dissociation of adsorbed SiH3N(CH3)2 into SiH2N(CH3)2* and H* on Si-terminated Mo3Si(110) bearing 3.0 CO per nm², A = 1.35 nm² / harmonic transition-state theory on optB88-vdW//rev-vdW-DF2 (remark: the same calculation in rev-vdW-DF2 missed its lab check on clean surfaces' barriers; may be too fast, as any rise to the separated fragments isn't counted) / base-10 logarithm of the forward reaction rate constant in s⁻¹ at 200 °C 12.4 / base-10 logarithm of the forward reaction rate constant in s⁻¹ at 300 °C 12.6 / base-10 logarithm of the forward reaction rate constant in s⁻¹ at 400 °C 12.7 / log10 of the reactive sticking coefficient at 300 °C, neglecting site blocking by the layer 0.0
hydroxylated anatase TiO2(001) surface (4.7 terminal OH/nm²), C atom (in C6H15O3Ti; bonded to 3 H and C; one of 3 alike) of the adsorbed product of the step O-H* + Ti(OEt)4 → O-Ti(OEt)3* + EtOH, surface coverage 0.78 nm⁻² / r²SCAN ΔSCF on r²SCAN+rVV10 geometries (remark: not checked against measurements; the real surface's full reconstruction is left out; the product may have lower forms) / core-level C 1s binding-energy shift (relative to C bonded to 3 H and C in gaseous Ti(OEt)4) -0.14 eV / initial-state part of the C 1s shift (relative to C bonded to 3 H and C in gaseous Ti(OEt)4) 0.73 eV / final-state (screening) part of the C 1s shift (relative to C bonded to 3 H and C in gaseous Ti(OEt)4) -0.87 eV
zinc-blende InP (F-43m), Mg on In's site next to a vacancy of P, charge +1, spin 1/2, about C3v symmetry, nucleus: P with 4 In at 2.52 to 2.59 Å, 2.52 Å from the atom with the most spin, mean of 3 alike / r²SCAN on HSE06 geometries (remark: this charge is never the stable one) / net unpaired spin inside the atomic Voronoi polyhedron 0.030 electrons
low-density a-InGaZnO4 model with ρ = 4.75 g·cm⁻³, O atom (bonded to 1 Ga and 2 Zn; 2.50 Å from the defect) at an O vacancy (charge +2; the missing O was bonded to 1 In and 3 Zn; nearest metals Zn at 2.0 Å, Zn at 2.5 Å, In at 2.5 Å, Zn at 2.9 Å and Zn at 3.2 Å) / r²SCAN (remark: not checked against measurements; a learned potential made the glass; without the cell's charged background, about 0.2 eV higher per unit of positive charge; with the core hole its sign may differ) / O 1s binding energy shift in the initial-state approximation, relative to the O mean in the pristine film 0.04 eV / initial-state O 1s core-level shift (CLS) from the same atom's binding energy in the pristine structure 0.29 eV
reaction Si2H6* → 2 SiH3* on Co/Si-terminated CoSi(100) precovered with 13.7 Si per nm², A = 1.17 nm² / RPBE//rev-vdW-DF2 (remark: not checked against measurements) / reaction energy for separately adsorbed reactants and products -1.53 eV
wurtzite AlN (P63mc), Be on Al's site next to Ti on Al's site, in its lowest form at each charge / HSE06 (remark: not checked against measurements) / relaxation volume in charge state 0 -2.0 Å3 / biaxial strain coefficient of the formation energy, (001) plane, tensile strain positive, charge state q = 0 9 meV/% / strain derivative of the defect formation energy for uniaxial stress along [100] (tensile strain positive), charge state 0, minimum over defect orientations -1 meV/% / maximum ∂E_form/∂ε over orientations, uniaxial tension along [100] with lateral relaxation, charge state 0 5 meV/%
amorphous In-Ga-Zn-O (In:Ga:Zn = 10:1:1), O atom (bonded to 1 In, 1 Ga and 1 Zn; to 2 In, 1 Ga and 1 Zn without the defect; 3.60 Å from the defect) at an O vacancy holding one H (charge +1; as H on metal; the missing O was bonded to 2 In and 1 Ga; nearest metals Ga at 2.0 Å, In at 2.3 Å, In at 2.7 Å, Zn at 3.7 Å and Ga at 3.8 Å) / HSE06 on r²SCAN geometries (remark: such values missed their lab check; a learned potential made the glass) / ¹⁷O quadrupolar coupling constant C_Q 5.09 MHz
MgO, nitrogen at the oxygen position next to sodium at the magnesium position, charge +3, spin 1/2, about C1 symmetry, nucleus: O with 6 Mg at 1.88 to 2.21 Å, 3.13 Å from the atom with the most spin / r²SCAN on HSE06 geometries (remark: in a test radical the isotropic part was over 25% off the all-electron value) / Fermi contact hyperfine coupling a_iso of ¹⁷O -1.50 MHz / ¹⁷O dipolar hyperfine coupling T (A∥ = a_iso + 2T) -1.22 MHz
H interstitial in amorphous In-W-O (In:W = 5:1), 165-atom model no. 4 / r²SCAN + transition-state theory (remark: a learned potential made the glass; the activation energy is too high, to judge by measurements on In-Ga-Zn oxides) / log10 D_eff [cm²/s] (T = 100 °C, EF = CBM, trapping at q = -1) -18.1 / log10 D_eff [cm²/s] (T = 200 °C, EF = CBM, trapping at q = -1) -14.7 / log10 D_eff [cm²/s] (T = 300 °C, EF = CBM, trapping at q = -1) -12.5 / log10 D_eff [cm²/s] (T = 400 °C, EF = CBM, trapping at q = -1) -10.9
elementary step C2H4_ad → 2 CH2_ad on Al-terminated Ni2Al3(10-11) / harmonic transition-state theory on RPBE//rev-vdW-DF2 / base-10 logarithm of the forward reaction rate constant in s⁻¹ at 200 °C -4.4 / base-10 logarithm of the forward reaction rate constant in s⁻¹ at 300 °C -1.3 / base-10 logarithm of the forward reaction rate constant in s⁻¹ at 400 °C 0.9 / log10(k_rev/s⁻¹) at 300 °C, per site at unit coverages -4.5 / log₁₀ of the surface reaction probability per collision from the gas phase at 300 °C -7.9
ZrO2 with the monoclinic P21/c structure and dual cation substitution by Ge (6.25%) and Sn (6.25%), zero external stress, random alloy modelled by one Zr28Ge2Sn2O64 SQS / r²SCAN+rVV10 / Ge effective coordination number 5.2 / mean bond length at Ge sites 1.905 Å / Zr effective coordination number 6.4 / mean bond length at Zr sites 2.129 Å / Sn effective coordination number 6.3 / mean bond length at Sn sites 2.094 Å
the gas-phase dissociative ionization e⁻ + GaMe3(py) → GaMe3⁺ + pyridine + 2 e⁻, py: pyridine / B2GP-PLYP-D3(BJ)//ωB97X-D3(BJ) (remark: not checked against measurements) / Eth (thermochemical, 0 K) 9.37 eV
Si(100)(2×1)-F, one F atop each dimer atom, etch step (*Si)SiF3 + Br(g) → *Si• + SiBrF3(g) (Br• breaking the last Si-Si back bond; once the site has reacted with 2 F2), cell area 1.18 nm² / HSE06-D3(BJ)//r²SCAN+rVV10 with a CCSD(T) cluster correction (remark: this method missed its lab check on barriers; a barrierless path may exist; its electronic state is in doubt; semilocal DFT tends to lower or remove radicals' barriers) / forward activation barrier starting from the adsorbed reactant 0.69 eV
amorphous indium gallium oxide with an atomic In:Ga ratio of 3:1, O atom (bonded to 2 In and 2 Ga; 3.59 Å from the defect) at an O vacancy holding two H (charge +2; as one H on metal and a hydroxyl; the missing O was bonded to 2 In and 2 Ga; nearest metals Ga at 1.8 Å, In at 2.4 Å, Ga at 2.4 Å, In at 2.4 Å and Ga at 3.4 Å) / r²SCAN (remark: not checked against measurements; a learned potential made the glass; without the cell's charged background, about 0.2 eV higher per unit of positive charge; with the core hole its sign may differ) / O 1s binding energy shift in the initial-state approximation, relative to the O mean in the pristine film 0.32 eV / initial-state O 1s core-level shift (CLS) from the same atom's binding energy in the pristine structure 0.07 eV
bare wurtzite ZnO(10-10), reaction H2O → OH* + H* (dissociative adsorption), simulation cell of area 1.34 nm² / HSE06-D3(BJ)//r²SCAN+rVV10 (remark: not checked against measurements) / reactant adsorption energy (negative if bound) -1.21 eV / reaction energy ΔE (separated reactants → product) -1.19 eV
hydroxylated monoclinic HfO2(-111), with 2.3 terminal OH, 2.3 bridging OH and 2.3 H2O per nm², reaction O-H* + AlMe3 → O-AlMe2* + CH4 (first ligand exchange), 1.31 nm² cell / ωB97M-V//r²SCAN+rVV10 (remark: not checked against measurements; other bonds change too) / adsorption energy before reaction (negative if bound) -1.63 eV
amorphous phase of La2O3, reaction La-O + HBr → La-Br + H-O of one molecule with one La-O bond, one scissile bond of 2.36 Å chosen for a low-energy product, 6 O around the attacked La, 3 La around the leaving O at 105° and 114° to the scissile bond / PBE0-D3(BJ) on r²SCAN+rVV10 geometries (remark: a learned potential made the glass; the molecule falls apart with no barrier; the attacked bond doesn't fully break) / computed zone-centre energy gap of the cell at the product geometry 5.42 eV
monoclinic ZrO2 (P21/c, No. 14), carbon at the oxygen position next to gallium at the zirconium position, charge +1, at a 3-fold site of O, C1 symmetry, local vibrational mode: the 2nd highest of 2, an asymmetric O-C-O stretch / r²SCAN (remark: its lab check passed, but had no case like this; the structure may be metastable in r2SCAN) / ν_harm 882 cm⁻¹ / harmonic frequency with ¹³C substituted for ¹²C at the defect C atom 864 cm⁻¹ / harmonic vibrational frequency with ¹⁸O substituted for ¹⁶O at an O site 1.43 Å from the defect C atom 868 cm⁻¹
surface reaction CHCHCHCHCHCCHCH* → CHCHCHCHCCHCH* + CH* on η2 CuAl(001) (Al/Cu termination, b < c < a setting) / r²SCAN+rVV10//rev-vdW-DF2 (remark: not checked against measurements) / reaction energy for separately adsorbed reactants and products 0.20 eV
pre-reaction complex of the gas-phase protolysis ZrF4 + (CH3)2NNH2 → Zr(CH3N(CH3)NH)F3 + HF, in the singlet electronic state / r²SCAN-D4//ωB97X-D3(BJ) (remark: not checked against measurements) / relative enthalpy at 298 K (vs. separated reactants) -105.3 kJ/mol
Ru(CO)4 adsorbed on Al-terminated RuAl(100) precovered with 1.9 CH3CH(CH2)CH3 per nm², 1.07 nm² cell / optB88-vdW//rev-vdW-DF2 (remark: the same calculation in rev-vdW-DF2 missed its lab check on clean surfaces; an adsorbed state may be short-lived; it may split as it lands) / adsorbate binding energy (negative = attractive) -2.98 eV / change in adsorption energy relative to the clean surface (positive = weaker binding) 0.12 eV
In2O3 (amorphous), O atom (neighbours In at 2.06 Å (which has 5 O), In at 2.12 Å (6 O), In at 2.35 Å (6 O)), defect-free quenched configuration #5, spectral broadening 1 eV, measured ZnO peak used as the energy calibration standard / r²SCAN with a full core hole (remark: such values missed their lab check; a learned potential made the glass) / leading-edge position of the O K-edge XAS at σ_abs = 0.25 Mb 530.57 eV / O K-edge absorption centroid position in the 528–548 eV window 538.37 eV / location of the 1st of 3 maxima in the O K-edge absorption cross-section 532.2 eV / energy of the 2nd of 3 peaks in the O K-edge XANES 535.8 eV / hν at O K-edge XAS peak 3 of 3 539.0 eV
amorphous In-Ga-Zn oxide (In:Ga:Zn = 2:3:1), In atom (bonded to 6 O; 3.51 Å from the defect) at an O vacancy holding two H (charge 0; as two H on metals; the missing O was bonded to 1 In, 2 Ga and 1 Zn; nearest metals Ga at 2.0 Å, Ga at 2.2 Å, In at 2.3 Å, Zn at 2.8 Å and Ga at 3.4 Å) / r²SCAN (remark: not checked against measurements; a learned potential made the glass; with the core hole its sign may differ) / In 1s binding energy shift in the initial-state approximation, relative to the In mean in the pristine film -0.40 eV / initial-state In 1s core-level shift (CLS) from the same atom's binding energy in the pristine structure 0.14 eV
amorphous gallium zinc oxide with an atomic Ga:Zn ratio of 1:5, Zn atom (neighbours O at 2.00, 2.01, 2.02 and 2.16 Å; H at 1.77 Å; nearest metal Zn at 2.92 Å; 1.77 Å from the defect) at interstitial H (charge -1; as H on metal; nearest metals Zn at 1.8 Å, Zn at 1.8 Å, Zn at 2.6 Å, Zn at 2.8 Å and Zn at 2.8 Å) / r²SCAN ΔSCF (remark: not checked against measurements; a learned potential made the glass; usually not the lowest form at this charge; without the cell's charged background, about 0.2 eV higher per unit of positive charge) / Zn 2p chemical shift in binding energy, referenced to the average of all Zn sites in the defect-free film -0.49 eV